When Mo-site La in free-standing 2H-MoS₂ single layer is calculated with HSE06 (remark: not checked against measurements), the formation energy when neutral (from double-hcp La and bcc Mo) is 2.87 eV.
When the reaction Mo(C6H6)2 → Mo(C6H6)* + C6H6 at a full inhibitor layer of (dimethylamino)trimethylsilane (bound by SiMe3(NMe2) + H* → SiC3H9* + C2H7N; 2.7 per nm²), less one molecule per cell, on a-Al₂O₃ (7.2 OH/nm²) (10 Pa gas pressure, 1.11 nm² cell) is calculated with transition-state theory on optB88-vdW//r²SCAN+rVV10 (remark: not checked against measurements; from a constrained structure, not a true saddle; one patch of a glass that a learned potential made; the slab has a lower form; the true top may be higher; with estimated vibrations), the Arrhenius activation energy for reaction from the adsorbed state (250 °C) is 1.40 eV and the log10 of the rate constant from the adsorbed state in s⁻¹ at 250 °C is 0.0.